{"compound": "anatase TiO₂", "system": "Cu(Ti) center, in its lowest form at each charge", "method": "DFT-r2SCAN", "remark": "not checked against measurements", "relaxation volume at charge -2, Fermi level at the top of the valence band [Å3]": 2.2, "relaxation volume (charge state -2, electron reservoir at the CBM) [Å3]": 3.3}
{"compound": "tetragonal MoSi₂", "system": "Hf(Mo) center", "method": "RPBE", "remark": "not checked against measurements", "trace of the relaxation volume tensor [Å3]": 7.5, "strain derivative of the formation energy under tensile biaxial strain in the (001) plane [meV/%]": -94, "strain coefficient of the formation energy for uniaxial stress along [100], tension positive [meV/%]": -36}
{"compound": "Al3Ta", "space_group": "I4/mmm", "system": "Al vacancy, site of multiplicity 2 and symmetry 4/mmm, D022 structure", "method": "DFT-r2SCAN", "ΔV_rel, 108-site supercell [Å3]": -2.8}
{"compound": "hexagonal La₂O₃", "system": "Oᵢ–Oᵢ complex, in its lowest form at each charge", "method": "DFT-r2SCAN", "remark": "not checked against measurements", "relaxation volume at charge -4, Fermi level at the top of the valence band [Å3]": 30.2, "relaxation volume (charge state -4, electron reservoir at the CBM) [Å3]": 29.0, "strain derivative of the defect formation energy, dE_f/dε, for biaxial tension in the (001) plane, q = -4, EF at the VBM [meV/%]": -380, "strain sensitivity of the defect formation energy under [100] uniaxial tensile stress, signed minimum over orientations (q = -4, Fermi level at VBM) [meV/%]": -108, "formation energy change per unit tensile strain under [100] uniaxial stress, highest value over orientations, q = -4, EF at the valence band maximum [meV/%]": -1}
{"compound": "zinc blende SiGe", "system": "Caᵢ center, an ordered alloy, in the lowest form on its migration path", "method": "DFT-HSE06", "remark": "not checked against measurements", "relaxation volume at charge +2, Fermi level at the top of the valence band [Å3]": 26.8, "relaxation volume (charge state +2, electron reservoir at the CBM) [Å3]": 21.2}
{"compound": "Ni₃Al", "space_group": "No. 221", "system": "Cᵢ migration, at the highest saddle for diffusion in three dimensions, C next to 4 Ni and 2 Al", "method": "DFT-r2SCAN", "remark": "run without spin, though r2SCAN would give the crystal moments; rough, from a coarse k-mesh", "trace of the relaxation volume tensor [Å3]": 9.7}
{"compound": "4H-SiC", "space_group": "No. 186", "system": "P(C)–V(C) complex, in its lowest form at each charge", "method": "DFT-HSE06", "remark": "not checked against measurements", "relaxation volume at charge -1, Fermi level at the top of the valence band [Å3]": 10.2, "relaxation volume (charge state -1, electron reservoir at the CBM) [Å3]": 9.8, "strain derivative of the defect formation energy, dE_f/dε, for biaxial tension in the (001) plane, q = -1, EF at the VBM [meV/%]": -124, "strain sensitivity of the defect formation energy under [100] uniaxial tensile stress, signed minimum over orientations (q = -1, Fermi level at VBM) [meV/%]": -178, "formation energy change per unit tensile strain under [100] uniaxial stress, highest value over orientations, q = -1, EF at the valence band maximum [meV/%]": 18}
{"compound": "C-type Sc₂O₃", "system": "F(O)–Hᵢ complex, in its lowest form at each charge", "method": "DFT-r2SCAN", "remark": "not checked against measurements", "relaxation volume in charge state 0 [Å3]": 4.1, "minimum dE_f/dε over defect orientations for biaxial tensile strain in the (001) plane, charge state 0 [meV/%]": -59, "maximum dE_f/dε over defect orientations for biaxial tensile strain in the (001) plane, charge state 0 [meV/%]": -44, "lowest slope of formation energy vs. tensile strain among defect orientations, uniaxial stress along [110], charge 0 [meV/%]": -35, "rate of change of the formation energy with uniaxial-stress tensile strain along [110], q = 0, highest value over orientations [meV/%]": -5}
{"compound": "m-ZrO₂", "system": "Hg(Zr) center, in its lowest form at each charge", "method": "DD-r²SCAN", "remark": "not checked against measurements", "relaxation volume at charge -2, Fermi level at the top of the valence band [Å3]": 10.2, "relaxation volume (charge state -2, electron reservoir at the CBM) [Å3]": 9.6, "strain derivative of the defect formation energy, dE_f/dε, for biaxial tension in the (001) plane, q = -2, EF at the VBM [meV/%]": -234, "linear coefficient of E_f(ε) for uniaxial stress in the [100] direction, ε > 0 in tension, charge state -2, εF at the VBM [meV/%]": -118}
{"compound": "monoclinic HfO₂", "system": "N(O)–Hᵢ complex, in its lowest form at each charge", "method": "DFT-r2SCAN", "remark": "the pair may not be bound; not checked against measurements", "relaxation volume at charge -2, Fermi level at the top of the valence band [Å3]": 7.6, "relaxation volume (charge state -2, electron reservoir at the CBM) [Å3]": 5.9, "strain derivative of the defect formation energy, dE_f/dε, for biaxial tension in the (001) plane, q = -2, EF at the VBM [meV/%]": -135, "linear coefficient of E_f(ε) for uniaxial stress in the [100] direction, ε > 0 in tension, charge state -2, εF at the VBM [meV/%]": -145}
{"compound": "Al3Sc", "space_group": "Pm-3m", "system": "Ta on Al's site at the antiphase boundary on (111), with a shift of 1/2[1-10]", "method": "r²SCAN (VASP)", "relaxation volume at a bulk-like site far from the fault plane [Å3]": 5.9}
{"compound": "2H-AlN", "system": "Caᵢ center, in the lowest form on its migration path", "method": "DFT-PBEsol", "remark": "not checked against measurements", "relaxation volume at charge +2, Fermi level at the top of the valence band [Å3]": 19.5, "relaxation volume (charge state +2, electron reservoir at the CBM) [Å3]": 32.7}